Calculated properties

Boltzmann equation in r2SCAN, with O's mass set to 71 gives GaGeO3 (P-31m, #162) (temperature: 600, mass of: O, mass: 71.0) a share of the lattice thermal conductivity that is tunnelling between modes at 600 K by the Boltzmann equation in r2SCAN, with one element's mass changed of 6.00 %, a share of the heat-carrying phonons' scattering that is by four-phonon collisions at 600 K by the Boltzmann equation in r2SCAN, with one element's mass changed of 7.0 %, a free path beyond which half of the heat is carried at 600 K by the Boltzmann equation in r2SCAN, with one element's mass changed of 31.5 nm, a lattice thermal conductivity along a at 600 K by the Boltzmann equation in r2SCAN, with one element's mass changed of 8.82 W/(m K), a lattice thermal conductivity along b at 600 K by the Boltzmann equation in r2SCAN, with one element's mass changed of 8.82 W/(m K) and a lattice thermal conductivity along c at 600 K by the Boltzmann equation in r2SCAN, with one element's mass changed of 5.48 W/(m K).